- PaCl<sub>4</sub> (I4<sub>1</sub>/amd, tetragonal), (001) surface, t<sub>film</sub> = 7.5 Å: HISS ionization potential 7.28 eV
- PdNi<sub>4</sub>AlP (P4/mmm, tetragonal): AM05 density of states within about 0.4 eV of the Fermi level 0.306 states/eV per atom
- Ba2SrNBi (P4/mmm), neutral Li interstitial, 30-atom cell, from the pure elements: PET-OMat-S (machine-learned potential) formation energy 0.76 eV
- Au5Ag3In6Sn2 (Pmm2), neutral Sn-on-In antisite (site 1 of 4), 32-atom cell, from the pure elements: HSE (remark: doubtful: it includes the strain energy of another functional's geometry) formation energy 0.10 eV
- YTl<sub>2</sub>InBr<sub>6</sub> (R3, rhombohedral): GGA-PBEsol lattice constant a 7.973 Å, lattice constant c 20.15 Å
- TlHgCl3 (Pnma), (100) surface, 9.1 Å film: HISS electron affinity 3.42 eV
- ScOI, point defect F<sub>O</sub> (site 2 of 2) in a sheet, site fraction 1/8: r²SCAN lattice constant a 3.880 Å, lattice constant b 7.263 Å, height between the outermost atoms 6.439 Å, mean distance from the doped site to its 4 nearest neighbours 2.237 Å, change in area per atom 0.834 %
- In<sub>5</sub>AlPSb<sub>5</sub> (P1, triclinic), point defect O<sub>i</sub><sup>×</sup>, vs. pure elements, 36 atoms/cell: GGA-PBEsol formation energy -2.19 eV